DFT results

At the r²SCAN level, Cd<sub>2</sub>CaO<sub>3</sub> [P-3m1] shows a volume per atom of 13.2 Å³/atom.
At the r²SCAN level, Pd<sub>4</sub>Hf<sub>3</sub> [R-3] (remark: metallic, and in good metals electrons carry most of the heat) shows a K/μ of 4.97, a longitudinal elastic wave velocity (v<sub>l</sub>) of 4.08 km/s, a transverse sound velocity of 1.62 km/s, an average acoustic velocity of 1.84 km/s, a Debye temperature T<sub>D</sub> of 211 K and a minimum lattice thermal conductivity of 0.60 W/(m K).